DFT results

Task: estimate the MACE-MPA-0 (machine-learned potential) result for AgIO6Sr2 (Fm-3m).
Answer: shear modulus (Hill average) 30.46 GPa, Young's modulus (Hill average) 82.27 GPa, elastic constant C11 151.4 GPa, elastic constant C12 61.93 GPa, elastic constant C44 23.44 GPa and Poisson's ratio (Hill average) 0.351

Task: estimate the MACE-MPA-0+D3(BJ) (machine-learned potential) result for AlGaIn2S6 (P-6m2).
Answer: shear modulus (Hill average) 32.08 GPa, Young's modulus (Hill average) 86.17 GPa, elastic constant C11 129.7 GPa, elastic constant C12 90.61 GPa, elastic constant C13 53.32 GPa and elastic constant C33 168.9 GPa

Q: What does GFN1-xTB (tight binding) give for GaIn3N4 (Pm)?
A: The shear modulus (Hill average) is 33.25 GPa, the Young's modulus (Hill average) is 87.83 GPa, the Poisson's ratio (Hill average) is 0.321, the Vickers hardness (empirical estimate) is 5.020 GPa, the longitudinal speed of sound in a polycrystal is 4.561 km/s and the transverse speed of sound in a polycrystal is 2.342 km/s.

Task: estimate the PET-OMat-S (machine-learned potential) result for GeMgO3 (R-3) (using the MgTiO3 cell parameters).
Answer: shear modulus (Hill average) 78.11 GPa, Young's modulus (Hill average) 195.8 GPa, elastic constant C11 285.4 GPa, elastic constant C12 98.40 GPa, elastic constant C13 52.92 GPa and elastic constant C33 227.7 GPa